When the aqueous cleavage of the Si-N bond of Si(CH2SiH3)(OH)2-NHSiH3 (a cluster model of SiCN) by two HF (3 further explicit waters, etchant at 1 mol/L, its parts already together, associative path) is calculated with PBE0-D3(BJ)/SMD//B3LYP-D4 (remark: this method missed its lab check; the change with temperature is unreliable; ωB97M-V's Si-N barriers are far below those from measured etch rates), the common logarithm of the transition-state theory (TST) rate per bond per second with 1 molar pre-associated etchant at 80 °C is 4.7.
When the aqueous oxidation of the Si-Si bond of Si(SiH3)(OH)2-SiH3 (a cluster model of silicon) by H2O2 (4 further explicit waters, etchant at 1 mol/L, multistep oxidation) is calculated with r²SCAN-D4/SMD//B3LYP-D4 (remark: this method missed its lab check; the change with temperature is unreliable), the log10 of the Eyring rate constant per bond (s⁻¹) at 80 °C and 1 M etchant is 2.5.
When Si–C bond breaking by HF molecules in aqueous solution for SiF3–C2H5, a cluster model of an unexposed or plasma-treated low-k dielectric film (associative attack at 1 molar etchant, with 3 more water molecules included explicitly) is calculated with r²SCAN-D4/SMD//B3LYP-D4 (remark: this method missed its lab check; the change with temperature is unreliable), the log10 of the Eyring rate constant per bond (s⁻¹) at 80 °C and 1 M etchant is -6.1.
When the aqueous cleavage of the Si-O bond of Si(OH)3-OAs(OH)2 (a cluster model of arsenic-doped oxide) by HF with HCl (3 further explicit waters, etchant at 1 mol/L, its parts already together, associative path) is calculated with PBE0-D3(BJ)/SMD//B3LYP-D4 (remark: this method missed its lab check; the change with temperature is unreliable), the common logarithm of the transition-state theory (TST) rate per bond per second with 1 molar pre-associated etchant at 80 °C is 4.6.
We ran LC-ωPBE-D3(BJ)/SMD//B3LYP-D4 on SiH(GeH3)(OH)-GeH3 + NH4⁺/F⁻ (aqueous Si–Ge cleavage, SiGe cluster model) (3 additional explicit water molecules, 1 M preassociated etchant, associative pathway) (remark: this method missed its lab check; the change with temperature is unreliable; ωB97M-V's barriers for Ge and SiGe are far above those from measured etch rates) and found that its common logarithm of the transition-state theory (TST) rate per bond per second with 1 molar pre-associated etchant at 80 °C is 1.5.
We ran ωB97M-V/C-PCM//B3LYP-D4 on the oxidation of the Si–Ge bond in the SiGe cluster model Si(OH)F2-GeH3 by HO2⁻ in water (1 M etchant, +3 explicit H2O, multi-step oxidation) (remark: this method missed its lab check; the change with temperature is unreliable; another of the molecules may react from a side branch more easily; rough, as its top isn't a saddle; ωB97M-V's barriers for Ge and SiGe are far above those from measured etch rates) and found that its log10 of the Eyring rate constant per bond (s⁻¹) at 80 °C and 1 M etchant is 5.1.
We ran r²SCAN-D4/SMD//B3LYP-D4 on NH2O⁻-mediated Ge–Si bond scission in the SiGe model cluster GeH2(OH)-SiH3 in water (associative attack at 1 molar etchant, with 3 more water molecules included explicitly) (remark: this method missed its lab check; the change with temperature is unreliable; ωB97M-V's barriers for Ge and SiGe are far above those from measured etch rates) and found that its log10 of the Eyring rate constant per bond (s⁻¹) at 80 °C and 1 M etchant is -1.2.
When Si-O hydrolysis of Si(OH)3-OAl(OH)2(H2O) (Al silicate cluster) aided by H3PO4(aq) (associative attack at 1 molar etchant, with 3 more water molecules included explicitly) is calculated with ωB97M-V/C-PCM//B3LYP-D4 (remark: this method missed its lab check; the metal has fewer neighbors than in many solids, so may react far more easily than its film; the metal may hold too few waters; forms with a further bridge, which can be much lower, were left out), the log10 of the Eyring rate constant per bond (s⁻¹) at 25 °C and 1 M etchant is -2.7.